First-principles data

The reaction BCl* → B* + Cl* (decomposition of an adsorbed fragment; the group's Cl moves to a surface Si atom that is bonded to its site) bridging neighbouring atoms of two dimers in one row (Si and Si) on otherwise unpassivated Si(001)-(2×1) (2.36 nm² supercell) was studied in transition-state theory on HSE06-D3(BJ)//r2SCAN+rVV10 (remark: r2SCAN+rVV10 missed its lab check on barriers; a state with two lone dangling bonds may have a lower, spin-polarized form; the surface rearranged as it relaxed), where its log10 of the rate constant of crossing the barrier in s⁻¹ (400 °C) equals 2.0, its log10 of the rate constant of crossing the barrier in s⁻¹ (600 °C) equals 4.5, its log10 of the rate constant of crossing the barrier in s⁻¹ (800 °C) equals 6.0 and its log10 of the rate constant of crossing the barrier in s⁻¹ (1000 °C) equals 7.1.
The reaction O-Hf(NEtMe)3* → O-HfH(NEtMe)2* + MeN=CHMe (β-hydride elimination; following O-H* + Hf(NEtMe)4 → O-Hf(NEtMe)3* + HNEtMe; the grafted Hf is bonded to one O and one OH of the surface) on α-cristobalite SiO2(101) with 4.9 single silanols per nm² (1.63 nm² cell) was studied in transition-state theory on r2SCAN+rVV10 (remark: not checked against measurements; the products lie above the transition state; the saddle may be that of another motion), where its log10 of the rate constant of crossing the barrier in s⁻¹ (100 °C) equals -8.2, its log10 of the rate constant of crossing the barrier in s⁻¹ (200 °C) equals -3.7, its log10 of the rate constant of crossing the barrier in s⁻¹ (300 °C) equals -0.8 and its log10 of the rate constant of crossing the barrier in s⁻¹ (400 °C) equals 1.2.
Within transition-state theory on rev-vdW-DF2//r2SCAN+rVV10, the etch step (*Si)2Ge(OH)2 + H2O(g) + H2O(g) → (*Si)Ge(OH)3 + *SiH + H2O(g) (H2O breaking the Ge-Si back bond, with a second H2O as the proton's relay; once the site has reacted with 1 H2O) on (2×1) Si0.5Ge0.5(100) with one hydrogen atom chemisorbed on each atom of the surface dimers (at the germanium atom that originally has 1.79 and 1.81 Å Ge-O bonds and 2.40 and 2.41 Å Ge-Si bonds, losing the 2.40 Å bond, 1.22 nm² per cell) (remark: r2SCAN+rVV10 missed its lab check on barriers; one random arrangement of the alloy) is found to have a log10 of the rate constant of crossing the barrier in s⁻¹ (from the adsorbed state, 25 °C) of -23.8, a log10 of the rate constant of crossing the barrier in s⁻¹ (from the adsorbed state, 250 °C) of -8.7 and a log10 of the rate constant of crossing the barrier in s⁻¹ (from the adsorbed state, 600 °C) of -0.6.